Formula & Case & Theory & Shortest O_ads–Cu_surf bond distance [Å] & Largest change in O–O bond distance upon adsorption [Å] \\
\hline
O$_{2}$ on unpassivated, bare Cu(111) & molecularly adsorbed at 1.14 per nm² & r²SCAN+rVV10 & 1.91 & 0.296 \\